DFT results

* S substituting for Ni at the (111)[1-10] Σ3 symmetric tilt grain boundary in fluorite-type NiSi2, substitutional at a Ni site 0.4 Å from the GB plane, one solute per 0.88 nm²: DFT-r2SCAN (remark: not checked against measurements; the solute relaxes over 1 Å off that site) segregation energy relative to a substitutional site in bulk NiSi2 (negative = favorable segregation) -2.46 eV